Simulation summary

Q: What does BLYP give for α-ThSi2-type lanthanum disilicide (space group I4$_{1}$/amd, No. 141)?
A: The formation energy from the elements is -0.5 eV per atom.
Experimentally, it has a formation enthalpy of -44.4 kcal/mol (298 K).

Q: What does MACE-MPA-0 (a learned potential that was trained on PBE), at its own relaxed structure and not DFT's give for PtCu$_{3}$ (space group Pm$\bar{3}$m, No. 221)?
A: The atomic volume is 13 Å^3/atom.